YSc2N3 in I4/mmm, (110) surface, 4.6 Å film
functional: PBEsol
conduction band minimum below the vacuum level: 2.68 eV

BiSb3Se3Te3 in Cm, neutral Sb vacancy (site 3 of 3), 30-atom cell, from the pure elements
functional: PET-OMat-S+D3(BJ) (machine-learned potential)
formation energy E_f: 1.62 eV

Hf3TiC2N2 in P4mm, neutral C-on-N antisite (C_N) (next to 5 Hf and 1 Ti), cell size N_atoms = 32
functional: PW91
average DOS within approximately ±0.4 eV of the Fermi level: 0.238 states/eV per atom

ordered Na0.5Li0.5Pt2 in F-43m
functional: revPBE
remark: doubtful
average DOS within approximately ±0.4 eV of the Fermi level: 0.399 states/eV per atom